Simulation summary

GGA-PBE gives Ni5Zn2Al3 intermetallic (P4/mmm, No. 123) ((100)-plane biaxial strain: -1%) a density of states within about 0.2 eV of the Fermi level of 0.513 states/eV per atom, an energy relative to the unstrained cell of 0.759 meV/atom and a mean in-plane stress, positive in tension of -0.847 GPa. GGA-PBEsol predicts that Li6SbBi (R-3m, No. 166) has a volume of 17.7 Å³ per atom. r²SCAN predicts that Rb2Nb4V2O13 (rubidium niobium vanadium oxide) (C2/m, No. 12) has a net moment of 0.00 μB per atom. rSCAN gives C15 ZrCo2 (Fd-3m) (spins alternating (001) planes) a density of states within about 0.2 eV of the Fermi level of 1.027 states/eV per atom and a largest spin moment on one atom of 0.950 μB. SevenNet-l3i5 (machine-learned potential) gives NaKTaNbO6 (R3, No. 146) (remark: doubtful) an elastic constant C44 of 16.86 GPa, a Poisson's ratio (Hill average) of 0.400, a longitudinal speed of sound in a polycrystal of 5.668 km/s, a transverse speed of sound in a polycrystal of 2.313 km/s and an elastic Debye temperature of 330.6 K. HSE06@PBE gives a two-dimensional (2D) nanosheet of Ge2PBr (uniaxial strain of +1.2% parallel to the shortest primitive vector) an ionization potential of 5.78 eV. SevenNet-l3i5 (machine-learned potential) predicts that AlNbO4 (P21/c) has an energy of formation of -2.52 eV per atom. GGA-PBE predicts that a sheet of SnBiSbTe4 (+1.5% biaxial strain in its plane) has a calculated band gap of 0.59 eV. GGA-PBE gives Zr2CN (Pmmn, No. 59) a volume of 12.7 Å³ per atom. AM05 predicts that Ba2ZrPbO6 (barium zirconium lead oxide) (P4/mmm, No. 123) ((001)-plane biaxial strain: +2.4%) has a calculated band gap of 0.26 eV. GGA-PBEsol predicts that RbKRhF6 (rubidium potassium rhodium fluoride) (F-43m, No. 216) (uniaxially strained by +1.5% along [001]) has a volume of 16.6 Å³ per atom. GGA-PBE gives a two-dimensional (2D) nanosheet of HfVSe4 (hafnium vanadium selenide) (uniaxial strain of +0.5% parallel to the shortest primitive vector) a density of states within about 0.2 eV of the Fermi level of 0.400 states/eV per atom, a spin polarisation near the Fermi level of 76.06 % and a largest spin moment on one atom of 1.525 μB.